Formula, Space group, System, Theory, Remark, Result
HfN, Fm-3m, "Ar trapped at a vacancy of Hf, Ar next to 6 N and 12 Hf", r2SCAN meta-GGA, -, partial charge on argon from Bader analysis -0.18 e; Ar Bader volume 14.6 Å^3
Ta2N, "P-31m, No. 162", "Ar bound to the N vacancy, the lowest of the inequivalent N sites, Ar next to 4 Ta and 2 N, host Ta displaced off the lattice sites", r2SCAN meta-GGA, -, partial charge on argon from Bader analysis -0.44 e; Ar Bader volume 14.1 Å^3
added argon atom in amorphous Ti37Al27C36, -, "in one cell, at the most stable site, with nearby atoms Ti 2.67, C 2.85, Al 2.89, Ti 2.89, Ti 3.12 Å away", r2SCAN meta-GGA, "a most stable site has a host atom moved to another place, and a lower one may have been missed; a learned potential made the glass", AIM charge of Ar -0.16 e; approximate partial volume of Ar 31.2 Å^3; greatest distance moved by a host atom (one of the carbon atoms) 2.74 Å
WC, "P-6m2, No. 187", "argon at an interstitial site, another low site, Ar takes a site of C and pushes that atom out, Ar next to 6 W and 8 C, host C displaced off the lattice sites, 0.17 Å from the nearest ideal C site", r2SCAN meta-GGA, -, partial charge on argon from Bader analysis -0.38 e; Ar Bader volume 11.3 Å^3
IrAl, "Pm-3m, No. 221", "interstitial argon diffusion, at the highest saddle for diffusion in three dimensions, Ar next to 4 Al and 2 Ir", r2SCAN meta-GGA, "the real crystal is probably full of vacancies, unlike this ideal one", partial charge on argon from Bader analysis -0.47 e; Ar Bader volume 12.8 Å^3